Formula	System	Functional	Remark	Most stable charge state over the full EF range of the a-In2O3 bandgap [e]
an O vacancy near the interface of amorphous HfO2 on amorphous In2O3	0.3 Å into the amorphous In2O3 from interface 2, at a site bonded to 2 Hf + 2 In	HSE06	one site in one model; shallow levels aren't counted; the defect moves or rebonds away from this site; a lower structure may be missing	2